1. Cd3HgSe4 [Pmc21]: PET-OMAD-S (machine-learned potential) atomic volume 28.3 Å³/atom
2. YAgOSe [R-3m], (11-20) surface, 9.9 Å film: TASK valence band maximum below the vacuum level 5.04 eV
3. triclinic LaY2PS2 [P1, #1]: DFT (r2SCAN) average distance d_avg from La to the 6 nearest atoms 2.914 Å
4. tetragonal Zr2Rh2In [P4/mbm, #127]: DFT (r2SCAN) density of electronic states g(E) within roughly 0.4 eV on either side of the Fermi level 0.624 states/eV per atom
5. LaCO [C2/m], (010) surface, 5.9 Å film: HSE06@PBE electron affinity (EA) 0.83 eV
6. triclinic Bi4Sb2Se4S2Te3 [P-1, #2]: r2SCAN+D3(BJ) atomic volume 29.6 Å³/atom
7. tetragonal Zr4NiCu(100) surface [I422, #97], 9.8 Å slab: DFT (PBEsol) (remark: doubtful: the average over energy may be far from the value at the Fermi level itself, and can even change the other way) density of electronic states g(E) within roughly 0.2 eV on either side of the Fermi level 1.121 states/eV per atom
8. tetragonal MgSc2Mn(110) surface [P4/mmm, #123], 4.5 Å slab: DFT (PBEsol) density of electronic states g(E) within roughly 0.2 eV on either side of the Fermi level 1.199 states/eV per atom, spin polarisation of the electronic states near the Fermi level -6.78 %, maximum atom-resolved spin moment 2.338 Bohr magnetons
9. orthorhombic germanium monoxide [Pca2_1, #29], H atom occupying an O lattice site, 1/16 substitution: LC-ωPBE (remark: doubtful) theoretical largest energy gap near the Fermi level 5.610 eV
10. tetragonal AgCuTl2Cl6 [I4/mmm, #139], Ge atom occupying a Tl lattice site, 1/8 substitution: rMS-RPBEl density of electronic states g(E) within roughly 0.4 eV on either side of the Fermi level 0.246 states/eV per atom
11. Cd3ZnS3Se [Cm], Cu substituting for Zn, 1 in 4: SevenNet-l3i5 (machine-learned potential) energy of substitution 1.39 eV
12. tetragonal CaNi2Cu4(101) surface [I4/mmm, #139], 11.3 Å slab: DFT (LDA) (remark: doubtful: it includes the strain energy of another functional's geometry) γ_surf 1.88 J m-2
13. orthorhombic AuSnSb2 [Cmmm, #65]: hybrid DFT (HSE06) density of electronic states g(E) within roughly 0.2 eV on either side of the Fermi level 0.389 states/eV per atom, Fermi-surface average of v_F 10.68 10⁵ m/s
14. monoclinic Hf2Ti3C4 [C2/m, #12], B atom occupying a C lattice site (next to 1 Hf and 5 Ti), 1/12 substitution: r2SCAN+D3(BJ) (remark: doubtful: it includes the strain energy of another functional's geometry) energy of substitution 1.34 eV
15. TiIr2Ga [P4/mmm], neutral Ti-on-Ir antisite, 32-atom cell: DFT (PBEsol) density of electronic states g(E) within roughly 0.4 eV on either side of the Fermi level 0.527 states/eV per atom
16. hexagonal SrHOBr(11-20) surface [P6_3mc, #186], 8.3 Å slab: DFT (r2SCAN) γ_surf 0.44 J m-2
17. Ba2CuO3 [Immm], Sc substituting for Cu, 1 in 5: DFT (LDA) (remark: doubtful: it includes the strain energy of another functional's geometry) energy of substitution -4.44 eV
18. ScAuAgGa, (110) film, about 9 Å thick: hybrid DFT (HSE06) density of electronic states g(E) within roughly 0.2 eV on either side of the Fermi level 0.361 states/eV per atom
19. orthorhombic perovskite yttrium indium oxide(100) surface, 8.7 Å slab: hybrid DFT (HSE06) average nearest-neighbor distance 2.115 Å, separation of the film's two opposite outermost atomic planes 7.400 Å, minimum distance between any two atoms 2.068 Å
20. orthorhombic Fe4CoNi3B4 [Amm2, #38]: MACE-MPA-0 (machine-learned potential) atomic volume 8.9 Å³/atom
21. trigonal SrPb2Te3(11-20) surface [P-3m1, #164], 9.2 Å slab: hybrid DFT (HSE06) theoretical band-gap energy 2.03 eV
22. hexagonal Ta2S3 [P6_322, #182], Sb atom occupying a Ta lattice site (site 1 of 3), 1/24 substitution: hybrid DFT (HSE06) (remark: doubtful: it includes the strain energy of another functional's geometry) energy of substitution 4.39 eV
23. Hf2RuZn [P4/mmm]: r2SCAN+SOC density of electronic states g(E) within roughly 0.2 eV on either side of the Fermi level 0.322 states/eV per atom
24. trigonal PbRuTeO6(11-20) surface [P312, #149], 10.5 Å slab: DFT (r2SCAN) net magnetic moment μ 0.12 μB/atom